| Crystal | System | Theory | Remark | Result |
|---|---|---|---|---|
| SiMe3(NHSiMe3) adsorbed on amorphous SiO2 with 4.1 F per nm² | coverage 0.69 per nm², intact | HSE06-D3//r2SCAN+rVV10 | not checked against measurements; one small patch, and a learned potential made the glass; the surface is metastable, as it has a lower form | adsorbate binding energy E<sub>b</sub> (more negative = stronger binding) -0.87 eV |
| N<sub>2</sub>O on fluorinated α-Al<sub>2</sub>O<sub>3</sub>(0001) with 15.3 bridging F/nm² | coverage 0.73 per nm², intact | r2SCAN+rVV10 | not checked against measurements | adsorbate binding energy E<sub>b</sub> (more negative = stronger binding) -0.18 eV |
| HfCp(NMe2)3 adsorbed on fluorinated monoclinic HfO2(-111), with 18.3 F per nm² | coverage 0.76 per nm², intact | ωB97M-V//r2SCAN+rVV10 | not checked against measurements; the surface is metastable, as it has a lower form; a bond of the surface opens | adsorbate binding energy E<sub>b</sub> (more negative = stronger binding) -1.85 eV |
| CoCp2 adsorbed on a free monolayer of h-BN | coverage 0.74 per nm², intact | ωB97M-V//r2SCAN+rVV10 | not checked against measurements | adsorbate binding energy E<sub>b</sub> (more negative = stronger binding) -0.53 eV |
| single-atom F adsorbate on the Ru(0001) facet | - | rev-vdW-DF2 | this method missed its lab check | adsorption energy ΔE<sub>ads</sub> (exothermic negative) -4.28 eV; reaction energy of formation from gaseous HF and gaseous H<sub>2</sub> -0.39 eV |
| InMe3 adsorbed on Si(100)-(2×1), with one Cl on each dimer atom | coverage 0.85 per nm², intact | RPBE-D3//r2SCAN+rVV10 | not checked against measurements; at best metastable, as a reacted form is lower in r2SCAN+rVV10 | adsorbate binding energy E<sub>b</sub> (more negative = stronger binding) -0.34 eV |
| MoO2F adsorbed on Mo(110) precovered with 10.7 O per nm² | 1.12 nm² cell | optB88-vdW//rev-vdW-DF2 | the same calculation in rev-vdW-DF2 missed its lab check on clean surfaces; the layer rearranges into a higher form than its reference, and a lower one may exist; the layer has a lower arrangement that the search missed | adsorption energy ΔE<sub>ads</sub> (exothermic negative) -3.93 eV; change in adsorbate binding energy from the clean surface (positive = weakened, negative = strengthened) 1.35 eV |
| one more CH<sub>3</sub> adsorbate on a Rh(111) slab preloaded with 7.9 CH<sub>3</sub> per nm² | 1.01 nm² cell | r2SCAN+rVV10//rev-vdW-DF2 | the same calculation in rev-vdW-DF2 missed its lab check on clean surfaces; the layer rearranges into a higher form than its reference, and a lower one may exist; the search may have missed a lower arrangement of the layer; the slab's lower magnetic state isn't used | adsorption energy ΔE<sub>ads</sub> (exothermic negative) -1.06 eV; change in adsorbate binding energy from the clean surface (positive = weakened, negative = strengthened) 1.08 eV |